DFT results

r2SCAN gives K6O2Te (P-31m) (cell parameters taken from K6O2Se) a lowest ω_opt(Γ) (< 0 if imaginary) of -30.42 cm-1.
HSE06 predicts that CdZn4S3Te2 (R3m) (biaxial ε∥ = -1.5%, (11-20) plane) has a lowest ω_opt(Γ) (< 0 if imaginary) of 27.82 cm-1.
PET-OMat-S (machine-learned potential) gives Pt5AlSi (P4/mmm) a lowest ω_opt(Γ) (< 0 if imaginary) of 63.77 cm-1.
SevenNet-0 (machine-learned potential) predicts that Ni3In2Ge (P6/mmm) (cell parameters taken from Ni3In2Sn) has a lowest ω_opt(Γ) (< 0 if imaginary) of -53.85 cm-1.
SevenNet-l3i5 (machine-learned potential) gives CaCuF6 (R-3) (-0.8% biaxial strain in the (0001) plane) a lowest ω_opt(Γ) (< 0 if imaginary) of 99.00 cm-1.
PBEsol predicts that BaS2 (Immm) (biaxial ε∥ = +1.2%, (010) plane) has a lowest ω_opt(Γ) (< 0 if imaginary) of 96.42 cm-1.
EAM (force field) predicts that Ta3Mo5 (P-4m2) has a lowest ω_opt(Γ) (< 0 if imaginary) of 110.7 cm-1.
r2SCAN predicts that ordered AlAs0.5Sb0.5 (R3m) has a lowest ω_opt(Γ) (< 0 if imaginary) of 64.66 cm-1, a lattice thermal conductivity (κxx + κyy + κzz)/3 at 300 K of 47.25 W/(m·K), a lattice thermal conductivity perpendicular to the c axis at 300 K of 51.03 W/(m·K), a c-axis lattice thermal conductivity at 300 K of 39.68 W/(m·K) and a mean phonon thermal conductivity κph at 300 K, excluding phonon-isotope scattering of 48.39 W/(m·K).